crystal	symmetry	system	theory	remark	Fermi contact term for ⁶⁹Ga [MHz]	dipolar hyperfine coupling T(⁶⁹Ga) (A∥ = A_iso + 2T) [MHz]
beta-Ga2O3	C2/m	interstitial O next to interstitial O, charge +1, spin 1/2, about C1 symmetry, nucleus: Ga with 4 O at 1.79 to 2.03 Å, 2.41 Å from the atom with the most spin	DD-PBE0 on HSE06 geometries	this charge is never the stable one; the isotropic part lacks core polarization	-8.46	1.18
GaN	-	nearest-neighbor F_N–V_Ga pair, charge +2, spin 3/2, about Cs symmetry, nucleus: Ga with 4 N at 1.93 to 1.94 Å, 1.93 Å from the atom with the most spin	PBEsol on HSE06 geometries	a state with opposed spins is lower; the ground state is unsure; the isotropic part lacks core polarization	-30.2	-0.54
InGaZnO4	P2/m	vacancy of In, Ga and Zn ordered in rows, charge -2, spin 1/2, on the In site with 6 O at a mean 2.19 Å, about Cs symmetry, nucleus: Ga with 5 O at 1.87 to 2.17 Å, 4.8 Å from the atom with the most spin, mean of 2 alike	HSE06	the isotropic part lacks core polarization	-2.94	0.21
GaP	-	V_Ga, charge -2, spin 1/2, about C3v symmetry, nucleus: Ga with 4 P at 2.36 to 2.37 Å, 5.93 Å from the atom with the most spin, mean of 3 alike	r2SCAN on HSE06 geometries	the isotropic part lacks core polarization; in a test radical the isotropic part was over 25% off the all-electron value	7.42	2.36
GaAs	-	V_As, charge 0, spin 1/2, about Cs symmetry, nucleus: Ga with 3 As at 2.50 to 2.63 Å and 1 Ga at 2.90 Å, 3.59 Å from the atom with the most spin, mean of 2 alike	r2SCAN on HSE06 geometries	this charge is never the stable one; the isotropic part lacks core polarization; in a test radical the isotropic part was over 25% off the all-electron value	256	9.85